Computed values

formula, symmetry, case, theory, remark, result
TaPd24Cu2Zn10Al11, "P-3m1, No. 164", slab: large, r2SCAN, -, OH adsorption energy (r2SCAN) -2.09 eV; N2 adsorption energy (r2SCAN) -0.98 eV; r²SCAN relative adsorption energy ΔΔE_ads(OH − N2) -1.11 eV
CsHg4, I4/mmm, (103) surface, r2SCAN, -, OH adsorption energy (r2SCAN) -0.07 eV
LuZr2As3, Fmmm, "(001) surface, slab: large", r2SCAN, -, OH adsorption energy (r2SCAN) -1.17 eV
FeAl2B2(201), "P4/mbm, No. 127", -, r2SCAN, -, OH adsorption energy (r2SCAN) -0.98 eV
MoGe2, P6222, "(0001) surface, slab: large", r2SCAN, -, OH adsorption energy (r2SCAN) -0.70 eV; SH adsorption energy (r2SCAN) -1.19 eV; r²SCAN relative adsorption energy ΔΔE_ads(OH − SH) 0.49 eV
rock-salt TiC, Fm-3m, "(100) surface, slab: large", r2SCAN, -, OH adsorption energy (r2SCAN) 0.38 eV
Ag3Au2Zn2(0001), "R-3m, No. 166", slab: large, r2SCAN, -, OH adsorption energy (r2SCAN) 1.00 eV; OOH adsorption energy (r2SCAN) 4.30 eV; r²SCAN relative adsorption energy ΔΔE_ads(OH − OOH) -3.3 eV
CsNi3S4(0001), "P6/mmm, No. 191", slab: large, r2SCAN, -, OH adsorption energy (r2SCAN) 1.05 eV; OOH adsorption energy (r2SCAN) 4.41 eV; r²SCAN relative adsorption energy ΔΔE_ads(OH − OOH) -3.36 eV
Hf2Zn2GeSi(120), "Pmn2_1, No. 31", slab: large, r2SCAN, -, OH adsorption energy (r2SCAN) -1.54 eV
Cs2Pd9Pt4Rh2Te30(0001), "P-31m, No. 162", slab: large, r2SCAN, -, OH adsorption energy (r2SCAN) 0.55 eV; OOH adsorption energy (r2SCAN) 3.54 eV; r²SCAN relative adsorption energy ΔΔE_ads(OH − OOH) -2.99 eV
Ti2CN(10-14), "R-3m, No. 166", slab: large, r2SCAN, -, OH adsorption energy (r2SCAN) -0.53 eV
Pd2PtS(110), "Cmcm, No. 63", slab: large, r2SCAN, -, OH adsorption energy (r2SCAN) 0.60 eV
Mg2Cu, "Fddd, No. 70", slab: large, r2SCAN, −1.92 eV and −1.51 eV on other faces, OH adsorption energy (r2SCAN) -1.91 eV
CoN2, Pnnm, "(101) surface, slab: large", r2SCAN, -, OH adsorption energy (r2SCAN) 0.39 eV; H2O adsorption energy (r2SCAN) -0.57 eV; r²SCAN relative adsorption energy ΔΔE_ads(OH − H2O) 0.96 eV
LiBiO3, Pccn, (001) surface, r2SCAN, -, OH adsorption energy (r2SCAN) 1.22 eV
Ni6GaO8(111), "Fm-3m, No. 225", slab: large, r2SCAN, -, OH adsorption energy (r2SCAN) 0.25 eV; OOH adsorption energy (r2SCAN) 3.04 eV; r²SCAN relative adsorption energy ΔΔE_ads(OH − OOH) -2.79 eV
Tm2GeO5(10-2), "P2_1/c, No. 14", -, r2SCAN, -, OH adsorption energy (r2SCAN) 1.49 eV